Calculated properties

Q: What does LAK on r2SCAN geometries give for an O atom (bonded to 2 In and 1 Ga; 2.77 Å from the defect) at interstitial H (charge +1; as a hydroxyl; nearest metals Zn at 2.3 Å, Ga at 2.4 Å, Zn at 2.4 Å, In at 2.6 Å and Zn at 2.7 Å) in InGaZnO4 quenched into the amorphous state at 3 K ps⁻¹ (remark: such values missed their lab check; a learned potential made the glass)?
A: The quadrupole coupling C_Q of ¹⁷O is 3.84 MHz.